Calculated properties

According to GGA-PBEsol, hexagonal Mn3Ge in P63/mmc, no. 194 (+1.2% biaxial strain in the (11-20) plane) has an electronic DOS in a window of about ±0.2 eV centered on the Fermi energy of 1.251 states/eV per atom, a spin polarization ratio near the Fermi energy of 47.23 %, a largest local spin magnetic moment μ_spin of 1.520 Bohr magnetons, a strain energy per atom of 3.220 meV atom⁻¹ and an average in-plane stress (σxx + σyy)/2 (tensile > 0) of 4.023 GPa. Experiment gives unstrained Mn3Ge (D0_19, P63/mmc) an ordered moment of 2.4 μB (for Mn, 77 K, composition Mn3.4Ge).
According to DFT-LDA, orthorhombic ordered Ti0.5Zr0.5B in Amm2, no. 38 (on the lattice of TiTaB2) has an electronic DOS in a window of about ±0.2 eV centered on the Fermi energy of 0.694 states/eV per atom and a mean magnitude of the group velocity on the Fermi surface of 3.257 10⁵ m/s.
At the rSCAN level, HfNbTi2C4 in P2/m shows an electronic DOS in a window of about ±0.2 eV centered on the Fermi energy of 0.225 states/eV per atom.
At the HSE level, tetragonal RhSrSi6 in P4/mmm, no. 123 shows an electronic DOS in a window of about ±0.2 eV centered on the Fermi energy of 0.147 states/eV per atom.